Within r2SCAN+U+rVV10, VMo₇Br₁₆Cl₈ [Cm] (remark: the magnetic order is undecided) is found to have a net magnetic moment μ of 0.16 μB/atom.
Hg₆Tl [P4/mmm] was studied in r2SCAN+rVV10, where its net magnetic moment μ equals 0.00 μB/atom.
Within r2SCAN+rVV10, CoZr₆Cl₁₅ [Im-3m] is found to have a net magnetic moment μ of 0.00 μB/atom.
SrMg₇Zn₈Si₁₆As₃₂ [I-4] was studied in r2SCANh, where its net magnetic moment μ equals 0.00 μB/atom.
AgZn2InTe4 [I-4] was studied in DFT-HSE06, where its net magnetic moment μ equals 0.00 μB/atom.
Li₂FeTiO₄ [Cm] was studied in r2SCAN+U, where its net magnetic moment μ equals 0.00 μB/atom.
Pb3TiO5 [P21] was studied in DFT-HSE06, where its net magnetic moment μ equals 0.00 μB/atom.
Within DFT-r2SCAN, PtAu [P4/nmm] is found to have a net magnetic moment μ of 0.00 μB/atom.
CsDyZnSe₃ [Cmcm] was studied in r2SCAN+rVV10 (remark: 4f moments left out), where its net magnetic moment μ equals 0.00 μB/atom.
Ce₃Rh₄ [R-3] was studied in DFT-r2SCAN, where its net magnetic moment μ equals 0.00 μB/atom.
Within r2SCAN+rVV10, TlZrTe₂ [P-3m1] is found to have a net magnetic moment μ of 0.00 μB/atom.
Within DFT-r2SCAN, CoAu2O5 [C2] is found to have a net magnetic moment μ of 0.06 μB/atom.
Within DFT-PBEsol, Cu2ZnSnSe4 [I-42m] is found to have a net magnetic moment μ of 0.00 μB/atom.
SrLa₂Cu₆ [P6/mmm] was studied in DFT-r2SCAN, where its net magnetic moment μ equals 0.00 μB/atom.
Sc₃Ir₅Si₂ [P4/mbm] was studied in DFT-r2SCAN, where its net magnetic moment μ equals 0.00 μB/atom.
Within r2SCAN+rVV10, Th₂Co₂In [Cmmm] is found to have a net magnetic moment μ of 0.00 μB/atom.